formula  symmetry  case  theory  theoretical minimum direct energy gap [eV]
ordered Mg0.5Cd0.25Zn0.25Se  R3m, no. 160  -  B1WC  1.426
CaSrNI  P-3m1, no. 164  under biaxial strain of -1% in the (0001) plane  PBE0+SOC  3.694
PNO  I212121  +1.6% uniaxial strain along [100], other dimensions held  PBEsol+D3(BJ)  5.547
ZrSSe  Pnma, no. 62  -  GW (G0W0 from r2SCAN)  1.504
Cu2ScLuO2Se2  P4mm, no. 99  -  B1WC  2.227
NbRhSi  F-43m  -  MS2  0.979
Al2GaTl2N5  I-4m2, no. 119  -  HISS  1.562
Hg3SbI3  Pm  -  LAK  0.607
TlRb3Cl4  I4/mmm, no. 139  under biaxial strain of -1.5% in the (100) plane  DD-RSH-CAM  6.432
AgK2SbO4  I-4, no. 82  -  DD-r2SCANH  3.863
GaScO3  R32, no. 155  -  TASK  5.701
ordered Cd0.75Zn0.25S0.75Te0.25  P3m1, no. 156  -  HISS  0.976